Computed values

* monoclinic KZnO₂Cl₃ (space group P2₁/c, no. 14): r2SCAN+rVV10 average QTAIM charge of K 0.87 e, average QTAIM charge of Zn 1.16 e, average QTAIM charge of Cl -0.67 e, average QTAIM charge of O -0.01 e